Calculated properties

- low-density amorphous InGaZnO$_{4}$ (5.53 g/cm³), In atom (bonded to 5 O at 2.04 to 2.21 Å), defect-free, quenched sample 8: LAK on r2SCAN geometries (remark: such values missed their lab check, which had only other elements; a learned potential made the glass; the sign means little, as η is near 1) ¹¹⁵In quadrupole coupling C_Q (eQV_zz/h) -225 MHz